Calculated properties

formula & space group & method & cell parameter a [Å] & density [g/cm^3] & mean nearest-neighbor separation [Å] & average distance between Ga and its 4 nearest neighbours [Å] & measured \\
\hline
zinc-blende gallium(III) antimonide & F$\bar{4}$3m, cubic & PBEsol & 6.113 & 5.568 & 2.647 & 2.647 & a = 6.096 Å (zincblende, 298 K), density = 5.6137 g/cm³ (single crystal, 298 K) \\